First-principles data

Si dangling bond back-bonded to three C atoms near the interface of SiO2 on the polar (0001) and (000-1) faces of 4H-SiC, 0.8 Å into the 4H-SiC from interface 1, the Si face, (0001), of 4H-SiC against SiO2, total charge 0, reaction: Si• + HCl → Si-Cl + H / r2SCAN+rVV10 (remark: one path at one site in one model; the released atom ends up bonded, not free; the reactants have a lower arrangement; not checked against measurements) / energy of the initial state relative to the neutral dangling bond alone and HCl in the gas 0.27 eV